DFT results

gadolinium yttrium oxide (Gd11Y5O24) (C2, #5), (001) facet, GdO3 termination above 2 Gd, from the bulk band edges by r²SCAN -> ionization potential 4.8 eV
Ca2YSbO6 (R-3, #148), (01-12) facet, O termination above O and YSb, from the bulk band edges by HSE -> ionization potential 6.7 eV